crystal & space group & system & theory & result & lab value \\
\hline
tungsten rhodium carbide W$_2$Rh$_2$C & R$\bar{3}$m, rhombohedral & (0001) in-plane biaxial strain of -0.75% & PBEsol & density of electronic states g(E) within roughly 0.2 eV on either side of the Fermi level 0.752 states/eV per atom; elastic strain energy 2.309 meV/atom; mean in-plane stress (negative in compression) -3.846 GPa & - \\
lithium niobium chloride LiNbCl$_3$ & P6$_3$/mmc, hexagonal & - & SevenNet-l3i5 (machine-learned potential) & incompressibility 24 GPa & - \\
MoSn3S8 & R-3m & - & PBE & ΔE$_f$ -0.4 eV/atom & - \\
η-Hf$_3$N$_2$ & R$\bar{3}$m, rhombohedral & uniaxial strain ε = -2% along [0001] & PBE & unit cell dimension a 3.235 Å; unit-cell parameter c 22.87 Å; mass density 13.54 g cm⁻³; average distance from each atom to its closest neighbor 2.265 Å; distance from nitrogen to the closest atom in its first coordination shell 2.257 Å; longest N–neighbour distance in the first coordination sphere 2.278 Å & unstrained Hf3N2 (ε, R-3m): a = 3.206, c = 23.26 Å (X-ray powder diffraction) \\